When rhombohedral aluminum carbide is calculated with diffusion Monte Carlo on cohesion (with LDA's fixed nodes, against r2SCAN), the change in cohesive energy on going from DFT to diffusion QMC is -0.04 eV per atom.